DFT results

LuSi/Si (001) metal-semiconductor junction by r2SCAN -> areal energy density of the interface 1.15 J/m^2
Re on GaP(110) by r2SCAN -> areal energy density of the interface 1.27 J/m^2
Ag on SiGe(001) by r2SCAN -> areal energy density of the interface 0.816 J/m^2
CoSi<sub>2</sub>/BAs (110) metal-semiconductor junction by r2SCAN -> areal energy density of the interface 1.49 J/m^2
Ta/InAs (110) metal-semiconductor junction by r2SCAN -> areal energy density of the interface 0.0604 J/m^2
Pt<sub>2</sub>Ge/BeTe (001) metal-semiconductor junction by r2SCAN -> areal energy density of the interface 0.623 J/m^2
TiSi/Ga<sub>2</sub>AsP (001) metal-semiconductor junction by r2SCAN -> areal energy density of the interface 0.747 J/m^2
Er<sub>3</sub>Si<sub>5</sub>/InP (110) metal-semiconductor junction by r2SCAN -> areal energy density of the interface 0.0736 J/m^2
CaGe/Si (111) metal-semiconductor junction by r2SCAN -> areal energy density of the interface 0.432 J/m^2
TiSi on Si(001), with segregated Ge by r2SCAN -> areal energy density of the interface 1.54 J/m^2
IrSi/InGaAs<sub>2</sub> (110) metal-semiconductor junction by r2SCAN -> areal energy density of the interface 1.23 J/m^2
NiSi<sub>2</sub>/InGaP<sub>2</sub> (001) metal-semiconductor junction by r2SCAN -> areal energy density of the interface 0.262 J/m^2
PdCoO<sub>2</sub>/InP (110) metal-semiconductor junction by r2SCAN -> areal energy density of the interface -1.72 J/m^2
Au on Ge(001) by r2SCAN -> areal energy density of the interface 0.479 J/m^2
Hf3Si2 on InP(110) by r2SCAN -> areal energy density of the interface 0.465 J/m^2
Ti<sub>5</sub>Si<sub>3</sub>/CdS (0001) metal-semiconductor junction by r2SCAN -> areal energy density of the interface -0.374 J/m^2